Calculated properties

Q: What does HSE06 give for the (10-10) hexagonal barium nickel germanide BaNi2Ge surface (P63/mmc) (film thickness 7.1 Å) (remark: doubtful: it includes the strain energy of another functional's geometry)?
A: The surface energy is 1.12 J/m².

Task: estimate the PBEsol result for the (001) surface plane of orthorhombic LiCeSn2 intermetallic (Cmcm) (film thickness 6.8 Å).
Answer: surface energy 0.80 J/m²

Q: What does BEEF-vdW give for the (010) monoclinic yttrium indium selenide YInSe3 surface (P21/m) (film thickness 8.3 Å) (remark: doubtful: it includes the strain energy of another functional's geometry)?
A: The surface energy is 0.47 J/m².

Q: What does PET-MAD-S 1.6 (machine-learned potential) give for the (110) surface of Y2PdGe (P21/m) (10.0 Å film)?
A: The surface energy is 1.53 J/m².

Task: estimate the r2SCAN+SOC result for the (010) surface of ZrTi5C6 (C2/m) (9.3 Å film) (remark: doubtful: it includes the strain energy of another functional's geometry).
Answer: surface energy 3.81 J/m²

Q: What does PBEsol give for the (110) surface of Y3CoTe (P21/m) (13.8 Å film)?
A: The surface energy is 1.23 J/m².

Task: estimate the PET-OMat-S (machine-learned potential) result for the (110) surface plane of tetragonal Sc4ZrAg5 intermetallic (P4/mmm) (film thickness 4.7 Å).
Answer: surface energy 1.07 J/m²

Task: estimate the HSE06 result for the (100) surface of Al4PAs2Sb (I-42m) (5.7 Å film).
Answer: surface energy 0.51 J/m²

Task: estimate the PBEsol result for the (11-20) rhombohedral lanthanum zinc platinum oxide La2ZnPtO6 surface (R-3) (film thickness 11.4 Å).
Answer: surface energy 1.23 J/m²

Q: What does rev-vdW-DF2 give for the (100) surface plane of tetragonal SrAu2Al2 intermetallic (I4/mmm) (film thickness 6.5 Å) (remark: doubtful: it includes the strain energy of another functional's geometry)?
A: The surface energy is 1.15 J/m².

Q: What does HSE06 give for the (100) surface plane of tetragonal MgAg2Cu intermetallic (I-4m2) (film thickness 3.9 Å) (remark: doubtful: it includes the strain energy of another functional's geometry)?
A: The surface energy is 0.96 J/m².

Task: estimate the r2SCAN result for the (100) orthorhombic GeSiCSn surface (Pmm2) (film thickness 5.4 Å).
Answer: surface energy 0.93 J/m²

Task: estimate the r2SCAN result for the (100) surface of BaAuIn2Ge (I4mm) (7.0 Å film).
Answer: surface energy 0.66 J/m²

Q: What does HSE06 give for the (101) surface plane of tetragonal PtAu5Ag4 intermetallic (P4/mmm) (film thickness 11.3 Å) (remark: doubtful: it includes the strain energy of another functional's geometry)?
A: The surface energy is 1.03 J/m².

Task: estimate the HSE06 result for the (101) surface plane of tetragonal TaAl6 intermetallic (I4/mmm) (film thickness 8.4 Å) (remark: doubtful: it includes the strain energy of another functional's geometry).
Answer: surface energy 1.50 J/m²

Task: estimate the LDA result for the (10-10) surface plane of hexagonal Zr3Co2PdAl3 intermetallic (P-62m) (film thickness 12.0 Å) (remark: doubtful: it includes the strain energy of another functional's geometry).
Answer: surface energy 2.36 J/m²

Q: What does HSE06 give for the (100) surface plane of tetragonal MgSc2Sn2 intermetallic (P4/mbm) (film thickness 11.1 Å) (remark: doubtful: it includes the strain energy of another functional's geometry)?
A: The surface energy is 1.15 J/m².

Task: estimate the r2SCAN result for the (010) surface plane of orthorhombic TiMo11 intermetallic (Cmmm) (film thickness 19.9 Å).
Answer: surface energy 3.01 J/m²

Task: estimate the r2SCAN result for the (110) surface of V2Pt3Zn (P4/mmm) (5.8 Å film).
Answer: surface energy 2.43 J/m²

Task: estimate the OFR2 result for the (110) tetragonal strontium lead sulfide Sr4PbS5 surface (I4/m) (film thickness 20.0 Å) (remark: doubtful: it includes the strain energy of another functional's geometry).
Answer: surface energy 0.73 J/m²

Task: estimate the EAM (force field) result for the (100) surface plane of monoclinic Pt6Ag5 intermetallic (C2/m) (film thickness 7.4 Å).
Answer: surface energy 2.02 J/m²

Q: What does r2SCAN give for the (0001) surface plane of hexagonal Mg3La intermetallic (P63/mmc) (film thickness 7.9 Å)?
A: The surface energy is 0.77 J/m².

Q: What does HSE06 give for the (11-20) hexagonal HfZrSbAs surface (P-6m2) (film thickness 9.7 Å) (remark: doubtful: it includes the strain energy of another functional's geometry)?
A: The surface energy is 1.51 J/m².

Q: What does PET-OMat-S (machine-learned potential) give for the (110) surface of CoPd2Al3 (P4/mmm) (6.2 Å film)?
A: The surface energy is 1.43 J/m².

Task: estimate the r2SCAN+rVV10+SOC result for the (100) surface plane of monoclinic W5Mo4 intermetallic (C2/m) (film thickness 18.9 Å) (remark: doubtful: it includes the strain energy of another functional's geometry).
Answer: surface energy 4.47 J/m²

Task: estimate the LDA result for the (110) monoclinic lithium calcium iodide Li2CaI4 surface (C2/m) (film thickness 13.0 Å) (remark: doubtful: it includes the strain energy of another functional's geometry).
Answer: surface energy 0.24 J/m²

Task: estimate the r2SCAN result for the (001) surface plane of orthorhombic V2Ru intermetallic (Cmcm) (film thickness 4.2 Å).
Answer: surface energy 2.81 J/m²

Q: What does LDA give for the (001) K2NiF4-type calcium orthosilicate surface (film thickness 17.4 Å) (remark: doubtful: it includes the strain energy of another functional's geometry)?
A: The surface energy is 1.00 J/m².

Task: estimate the HSE06 result for the (001) surface of PtAu5Cu6 (Immm) (5.9 Å film) (remark: doubtful: it includes the strain energy of another functional's geometry).
Answer: surface energy 1.21 J/m²

Q: What does HSE06 give for the (11-20) surface plane of trigonal WMoCr intermetallic (P3m1) (film thickness 8.6 Å) (remark: doubtful: it includes the strain energy of another functional's geometry)?
A: The surface energy is 3.61 J/m².

Q: What does HISS give for the (001) surface plane of orthorhombic MnNi5Zn6 intermetallic (Immm) (film thickness 5.6 Å) (remark: doubtful: it includes the strain energy of another functional's geometry)?
A: The surface energy is 1.62 J/m².

Task: estimate the MACE-MPA-0 (machine-learned potential) result for the (110) surface plane of tetragonal Ti3AuAl2 intermetallic (P4/mmm) (film thickness 8.0 Å).
Answer: surface energy 1.57 J/m²